Compound, Space group, System, Functional, Remark, Result
glassy Hf2Si2O5N2, -, "reaction Hf-O + HBr → Hf-Br + H-O of one molecule with one Hf-O bond, lowest identified by screening such bonds", rev-vdW-DF2 on r²SCAN+rVV10 geometries, "barely checked against measurements; a learned potential made the glass; probably about 0.2 eV too low, to judge by coupled cluster on molecules; the search is unsure in glasses with a metal; the molecule may have easier ways to react; the attacked bond doesn't fully break", E_TS (vs. free gas + empty glass) 0.68 eV
CO adsorbed on a (111) iridium surface already carrying 7.8 CO per square nanometer, -, A = 1.03 nm², rev-vdW-DF2, "this method missed its lab check on clean surfaces; the layer rearranges into a higher form than its reference, and a lower one may exist", "adsorption energy, with more negative values meaning stronger binding -1.65 eV; adsorption energy relative to that on the clean surface (positive = destabilized) 0.53 eV"
CH3CH2I(ads) → CH2CH2I(ads) + H(ads) on Rh(111) at a Cl precoverage of 6.0 nm⁻², -, A = 1.01 nm², rev-vdW-DF2, this method missed its lab check on clean surfaces' barriers; any barrier to entering the layer is left out, transition-state energy referenced to the vapor-phase reactant 0.13 eV
anatase TiO2, I41/amd, "substitutional Co on the Ti site (Co_Ti), total magnetization (μB): 3 for q = +2, 2 for q = +1, metastable minimum for q = +2", r2SCAN, the same atoms are lower as another defect; such values missed their lab check, "effective vibrational energy ħΩ of the charge +2 state along the +2/+1 configuration coordinate 33 meV; Franck–Condon relaxation energy in charge state +1 after a vertical transition from charge state +2 0.71 eV; Huang-Rhys parameter for charge state +1, from the relaxed geometry of charge state +2 14; effective vibrational energy ħΩ of the charge +1 state along the +2/+1 configuration coordinate 39 meV; emission FWHM at 0 K for electron capture in charge state +2 0.49 eV"
reaction Ru(Cp)* → Ru* + (Cp)* on Al/Ru-terminated RuAl(110), -, -, rev-vdW-DF2, this method missed its lab check; a much lower path may exist; DFT didn't follow the whole path, forward activation barrier from the adsorbed reactant 1.50 eV
amorphous GaZnO_x (Ga/Zn = 1/5), -, "O atom (neighbours Zn at 1.94 Å (which has 4 O), Zn at 1.96 Å (3 O), Zn at 1.99 Å (4 O), Zn at 1.99 Å (4 O); 2.91 Å from the defect) at an O vacancy holding one H (charge 0; as H on metal; the missing O was bonded to 4 Zn; nearest metals Zn at 2.0 Å, Zn at 2.0 Å, Zn at 2.1 Å, Zn at 2.3 Å and Zn at 3.5 Å)", HSE06 on r²SCAN geometries, not checked against measurements; a learned potential made the glass; it may ionize in a larger cell; this form is never the stable one in HSE06, isotropic ¹⁷O hyperfine constant a_iso -55.5 MHz; ¹⁷O hyperfine coupling A_xx (smallest-magnitude principal value) -49.4 MHz; principal ¹⁷O hyperfine coupling constant of intermediate magnitude -49.7 MHz; largest-magnitude ¹⁷O A-tensor principal component -67.4 MHz
Sc(Me-amd)3 adsorbed on Al/Sc-terminated Al3Sc(111) precovered with 10.3 Sc per nm², -, "2.03 nm² cell, Me-amd: N,N'-dimethylacetamidinate", RPBE//rev-vdW-DF2, the same calculation in rev-vdW-DF2 missed its lab check on clean surfaces; the surface itself rearranges, "adsorption energy, with more negative values meaning stronger binding -2.38 eV; adsorption energy relative to that on the clean surface (positive = destabilized) -2.62 eV"
"Ge(100)-(2×1) passivated with one Cl per dimer atom, in which 4.7 Cl/nm² have been swapped for F", -, "reaction Cl(surface) + 1/2 F2(g) → F(surface) + 1/2 Cl2(g), cell area 1.28 nm²", rev-vdW-DF2//r²SCAN+rVV10, r2SCAN+rVV10 missed its lab check on metals, "integral reaction energy at this coverage, averaged from zero coverage -1.48 eV"
Al[N(CH3)2]2F adsorbate on the Al-terminated Ni2Al3(10-11) slab, -, -, rev-vdW-DF2, -, ΔZPE_ads 0.05 eV; work function shift on adsorption at 1 adsorbate per 1.21 nm² -0.12 eV; wavenumber of the stiffest harmonic adsorbate mode 3012 cm-1
bilayer of boron phosphide on WSSe (Se-W-S from the bottom) sliding from AbA Ba to AbA Cb stacking, -, "stacking listed bottom to top, anions in uppercase, layers strained to a common in-plane lattice constant", LDA, not checked against measurements, peak interlayer shear stress (out of AbA Cb stacking) 642 MPa
the gas-phase protolysis NbCl4I + HI → NbCl3I2 + HCl, -, -, r²SCAN-D4//ωB97X-D3(BJ), the same calculation in ωB97M-V missed its lab check on activation energies, enthalpic barrier at 298 K from infinitely separated reactants along the singlet reaction path 15.9 kJ/mol
diffusion of the pair of substitutional S and a vacancy on Al sites along the coincidence interface of Al-terminated θ-CuAl2(001) with TiN(001), -, "lattices matched 1:4 by surface cells, in-plane rotation 0°, TiN lattice strained to fit by 0.3% and 0.3%", PBEsol, the same calculation in r2SCAN missed its lab check; an idealized interface, defect formation energy at the boundary minus that of the same defect in bulk CuAl2 -0.53 eV
hydroxylated m-ZrO2(-111) (4.5 bridging OH nm⁻²), -, "reaction O-H* + SiH2Cl2 → O-SiH2Cl* + HCl (first ligand exchange), surface supercell of 1.33 nm²", ωB97M-V//r²SCAN+rVV10, r2SCAN+rVV10 missed its lab check on barriers; a higher saddle may lie on the way; the saddle covers only part of the step, "E_a from the adsorbed state 0.60 eV; saddle-point energy relative to the separated reactants -1.30 eV; energetic span δE, max(E_j − E_i) with state j after state i, desorption included 1.59 eV"
pristine cobalt (0001) substrate, -, "O atom (bonded to H and C) of intact adsorbed tBuCOOH, θ = 1.19 nm⁻²", r²SCAN ΔSCF on r²SCAN+rVV10 geometries, "its lab check passed, but had no case like this", BE(O 1s) relative to the Fermi edge with single-line experimental calibration 533.59 eV
amorphous Si3N4 with surface NH2 (4.3 nm⁻²) and NH (4.3 nm⁻²), -, "band of the antisymmetric N-C stretch of CH3 bonded to N (mixed with the rock of CH3 bonded to N; the higher in wavenumber of 2 such; 3 modes per cell) at the reacting site after the step N-H* + Hf(NMe2)4 → N-Hf(NMe2)3* + HNMe2, simulation cell of 1.2 nm²", rev-vdW-DF2, "one small patch, and a learned potential made the glass; the product may have lower forms", average length of the stretching bonds 1.460 Å
gas-phase dissociation Se(OH)(OtBu) → Se(OH) + OtBu, -, -, r²SCAN-D4//ωB97X-D3(BJ), not checked against measurements, "bond strength (BDE, 0 K) 2.37 eV"